* the gas-phase dissociative ionization e⁻ + CoCp(CO)(PH3) → Co(CO)(PH3) + Cp⁺ + 2 e⁻: ωB97M-V//ωB97X-D3(BJ) (remark: not checked against measurements) reaction threshold energy from thermochemistry at 0 K 11.55 eV
* ScAl<sub>3</sub> (space group Pm-3m), free-standing (111) slab, 1.42 nm thick,, 6 monolayers, 300 K, transport along [10-1]: PBEsol on rescaled r²SCAN geometries (remark: not checked against measurements) G<sub>ball</sub>/W 6.82 G₀/nm, ballistic conductance per unit cross-sectional area 0.375 ×10¹⁵ S/m², per-area ballistic conductance ratio (G/A)/(G/A)_bulk 0.650, bulk-normalized conductivity (CRTA, same τ as bulk) 0.385
* oxygen-deficient, strontium-doped HfO<sub>2</sub> in the tetragonal P42/nmc structure (compensating vacancies on 3.12% of O sites, dopants on 6.25% of cation sites and filling one by one the adjacent cation layers stacked along b of the polar cell), relaxed lattice, Hf<sub>30</sub>Sr<sub>2</sub>O<sub>62</sub> simulation cell: LDA (remark: not checked against measurements; the tetragonal cell is distorted, and is tetragonal only on average) short lattice constant of the pseudocubic cell 5.057 Å, median of the three pseudocubic lattice parameters 5.063 Å, longest pseudocubic axis 5.063 Å
* a-In–Ga–Zn–O with cation ratio In:Ga:Zn = 2:2:1, O atom (bonded to 1 In and 2 Ga; 3.23 Å from the defect) at interstitial H (charge -1; as a hydroxyl; nearest metals Ga at 2.7 Å, Zn at 2.7 Å, In at 2.9 Å, In at 2.9 Å and In at 3.1 Å): r2SCAN (remark: not checked against measurements; a learned potential made the glass; metals trap two of the electrons, and in HSE06 such forms are almost never as stable as charge +1; without the cell's charged background, about 0.2 eV higher per unit of positive charge; with the core hole its sign may differ) O 1s BE shift (initial state only) vs. mean O BE of the defect-free film -0.10 eV, O 1s binding energy shift without final-state effects, relative to the same atom in the absence of the defect 0.03 eV
* clean Ge(001)-2×1, reaction AsH3(g) → AsH2* + H* (dissociative adsorption; AsH2 goes to the Ga atom and H to the Ge atom) at the two atoms of one dimer (bare Ge and bare Ga), 2.56 nm² cell: rev-vdW-DF2//r²SCAN+rVV10 (remark: r2SCAN+rVV10 missed its lab check on barriers; a higher saddle may lie on the way) ΔE‡ measured from the infinitely separated reactants 0.13 eV, activation energy of the reverse reaction 1.14 eV
* a-In–Ga–Zn–O with cation ratio In:Ga:Zn = 1:1:2, O atom (bonded to 1 In, 1 Ga and 1 Zn; 3.00 Å from the defect) at an O vacancy holding one H (charge -1; as H on metal; the missing O was bonded to 1 In, 1 Ga and 2 Zn; nearest metals Zn at 1.9 Å, Zn at 1.9 Å, In at 2.5 Å, Ga at 2.9 Å and In at 3.4 Å): LAK on r²SCAN geometries (remark: such values missed their lab check; a learned potential made the glass; it may ionize in a larger cell; metals trap two of the electrons, and in HSE06 such forms are almost never as stable as charge +1; includes a lasting rearrangement of the glass) ¹⁷O quadrupolar coupling constant C_Q 3.50 MHz
* Ru(CO)<sub>3</sub>(a) → Ru(CO)<sub>2</sub>(a) + CO(a) on the (110) face of CsCl-prototype RuSi terminated by both Ru and Si: optB88-vdW//rev-vdW-DF2 (remark: the same calculation in rev-vdW-DF2 missed its lab check) forward barrier E<sub>a</sub>,fwd, referenced to the adsorbed reactant 0.58 eV
* reaction TaF<sub>5</sub>(C<sub>2</sub>H<sub>4</sub>)(g) + e⁻ → TaF<sub>4</sub>(C<sub>2</sub>H<sub>4</sub>)⁺(g) + F⁻(g) + e⁻: PBE0-D3(BJ)//ωB97X-D3(BJ) (remark: not checked against measurements) reaction threshold energy from thermochemistry at 0 K 9.58 eV
* CH<sub>2</sub>NC* dissociation into CH<sub>2</sub>* + CN* on the nitrogen-terminated (10-11) surface of ε-TaN: r²SCAN+rVV10//rev-vdW-DF2 (remark: the same calculation in rev-vdW-DF2 missed its lab check) forward barrier E<sub>a</sub>,fwd, referenced to the adsorbed reactant 0.91 eV
* substitutional defect Pd_Mo in an unsupported 2H-MoS<sub>2</sub> sheet one monolayer thick: HSE06 (remark: a hybrid suits the metal reservoir poorly; not checked against measurements) formation energy of the uncharged defect relative to face-centred cubic palladium and body-centred cubic molybdenum 5.36 eV
* a parallel bilayer of InSe sliding from AbbA BccB to AbbA CaaC stacking, at -2% biaxial strain, sites lettered from the bottom, anions in capitals: optB86b-vdW (remark: the same calculation in r2SCAN+rVV10 missed its lab check; sensitive to the choice of valence shells) shear DW width (FK model) 3.57 nm
* gaseous ZrCl3(OSiMe3), name: trichloro(trimethylsiloxo)zirconium: binary-encounter-Bethe (BEB) theory on Hartree-Fock orbitals with an ωB97M-V threshold (remark: not checked against measurements; Hartree-Fock's electronic state may differ from DFT's) total electron-impact ionization cross section Q<sub>ion</sub>(12 eV) 0.288 Å², total electron-impact ionization cross section Q<sub>ion</sub>(15 eV) 2.18 Å², total electron-impact ionization cross section Q<sub>ion</sub>(20 eV) 8.20 Å², total electron-impact ionization cross section Q<sub>ion</sub>(30 eV) 16.5 Å², total electron-impact ionization cross section Q<sub>ion</sub>(50 eV) 23.4 Å², total electron-impact ionization cross section Q<sub>ion</sub>(70 eV) 24.9 Å²